Calculated properties

We ran HSE06 hybrid DFT on V2MoAl [P42/mmc] and found that its ΔHf is -0.2 eV/atom.

We ran DFT (PBEsol) on Cd1 Rb2 Sn1 [Cmcm, No. 63] and found that its ΔHf is -0.2 eV/atom.

We ran r2SCAN meta-GGA on InAlB4N6 [P3m1] and found that its ΔHf is -0.6 eV/atom.

We ran DFT (PBEsol) on HfAgZn [I4mm] and found that its ΔHf is -0.1 eV/atom.

We ran HSE06 hybrid DFT on a two-dimensional (2D) nanosheet of Bi4 Ge1 Sn1 Te8 [P2/m, No. 10] (1L nanosheet) (remark: doubtful: it includes the strain energy of another functional's geometry) and found that its ΔHf is -0.2 eV/atom.

When Al2 C5 Si2 Zr2 [R-3m, No. 166] is calculated with HSE06 hybrid DFT, the ΔHf is -0.4 eV/atom.

When Mo10 Ta1 [C2/m, No. 12] is calculated with r2SCAN+SOC, the ΔHf is -0.1 eV/atom.

When Nb1 Ta5 [R-3m, No. 166] is calculated with optB88-vdW, the ΔHf is 0.1 eV/atom.

When double perovskite Ba2NiMoO6 [Fm-3m] is calculated with AM05, the ΔHf is -2.3 eV/atom.

We ran r2SCAN meta-GGA on Mg3Cd3SSe5 [Cm] and found that its ΔHf is -1.1 eV/atom.

We ran rev-vdW-DF2 on a sheet of Sn2PtS4Se2 [Cm] (1 layer) (remark: doubtful: it includes the strain energy of another functional's geometry) and found that its ΔHf is -0.3 eV/atom.

When Au5 Sc1 Y4 [P4/mmm, No. 123] is calculated with r2SCAN+SOC (remark: doubtful: it includes the strain energy of another functional's geometry), the ΔHf is -0.9 eV/atom.

We ran r2SCAN+D3(BJ) on As2 Ba4 Se1 [Fd-3m, No. 227] (remark: doubtful: it includes the strain energy of another functional's geometry) and found that its ΔHf is -1.5 eV/atom.

When O1 Sb1 Y1 Zn1 [P4/nmm, No. 129] is calculated with BEEF-vdW (remark: doubtful: it includes the strain energy of another functional's geometry), the ΔHf is -1.7 eV/atom.

When Li1 Mg1 N3 Si1 Sr1 [C2/m, No. 12] is calculated with r2SCAN meta-GGA, the ΔHf is -1.2 eV/atom.

When Al2 Ni10 S3 Se1 [Amm2, No. 38] is calculated with rev-vdW-DF2, the ΔHf is -0.5 eV/atom.

When Ge1 Hg2 O6 Si1 [R-3, No. 148] is calculated with DFT-LDA (remark: doubtful: it includes the strain energy of another functional's geometry), the ΔHf is -1.6 eV/atom.

When Co2 Ni1 Pt2 Rh2 [Pm, No. 6] is calculated with DFT (PBEsol), the ΔHf is 0.1 eV/atom.

When Al4 Pt1 Si1 [R-3m, No. 166] is calculated with optB88-vdW (remark: doubtful: it includes the strain energy of another functional's geometry), the ΔHf is -0.5 eV/atom.

When Hf3 Se4 Te2 [C2/m, No. 12] is calculated with PET-OMat-S (machine-learned potential) (remark: doubtful: it includes the strain energy of another functional's geometry), the ΔHf is -1.2 eV/atom.

When As2 Pd3 [Ibam, No. 72] is calculated with r2SCAN meta-GGA, the ΔHf is -0.4 eV/atom.

We ran PET-OMat-S (machine-learned potential) on SrCuSn2 [Cmcm] and found that its ΔHf is -0.4 eV/atom.

When Au1 Ge2 Zr2 [P4/mbm, No. 127] is calculated with DFT-LDA, the ΔHf is -0.7 eV/atom.

When B2 Pd2 Pt1 [C2, No. 5] is calculated with DFT (PBEsol), the ΔHf is -0.2 eV/atom.